K₂CsOCl in P4/mbm by PBEsol (remark: doubtful) → static relative permittivity 17.8
SnSi₃Se₈ in C2 by PBEsol → static relative permittivity 10.1
PtCs₂I₂Br₂ in Pmm2 by PBEsol → static relative permittivity 5.6
LiCsTeBr₄Cl₂ in C2 by PBEsol → static relative permittivity 8.8